r²SCAN molecular dynamics predicts that the recoil ejection of Al from the surface of initially bare Al(111), then modified (added F: 29.0 per nm²) (kick along the outward normal to the Al atom, which has 6 Al-F and 3 Al-Al bonds to the surface and lies 0.98 Å below the highest atom, 0.83 nm² cell at 0 K) (remark: this method missed its lab check on differences between elements' cohesive energies; it probably has to squeeze past another atom; from the kinematics of one elastic head-on hit from behind, so not a sputtering threshold) has an incident He ion energy E$_i$ at which T$_{max}$ reaches the recoil threshold of 49.2 eV, an incident Ne ion energy E$_i$ at which T$_{max}$ reaches the recoil threshold of 22.6 eV, an incident Ar ion energy E$_i$ at which T$_{max}$ reaches the recoil threshold of 23.0 eV, an incident Kr ion energy E$_i$ at which T$_{max}$ reaches the recoil threshold of 30.0 eV, an incident Xe ion energy E$_i$ at which T$_{max}$ reaches the recoil threshold of 39.1 eV and an electron energy at which the maximum energy transfer T$_{max}$ equals the threshold recoil energy of 223 keV.